DFT results

| Crystal | Space group | Theory | Theoretical energy gap [eV] |
|---|---|---|---|
| monoclinic Au3O2(CO3) | C2/m | hybrid DFT (HSE06) | 1.58 |